DFT results

Q: What does DFT (r2SCAN) give for a strontium atom occupying a lutetium lattice site in M'-LuTaO4 (1/4 substitution)?
A: The net spin magnetization integrated over the cell is 1 μ_B and the maximum site-projected spin moment is 0.093 μ_B.

Task: estimate the WC result for a neutral O vacancy (site 2 of 2) in Mg5NiO6 (C2/m) (36-atom cell).
Answer: net spin magnetization integrated over the cell 5.945 μ_B and maximum site-projected spin moment 1.517 μ_B

Task: estimate the WC result for a phosphorus atom occupying an oxygen lattice site (next to 1 Te) in gamma-TeO2 (P212121) (6.25% P substitution).
Answer: net spin magnetization integrated over the cell 1 μ_B and maximum site-projected spin moment 0.301 μ_B

Task: estimate the optB86b-vdW result for a neutral vacant boron site (site 2 of 3) in ScAl2B3N6 (Cm) (supercell of 36 atoms).
Answer: net spin magnetization integrated over the cell 1 μ_B and maximum site-projected spin moment 0.425 μ_B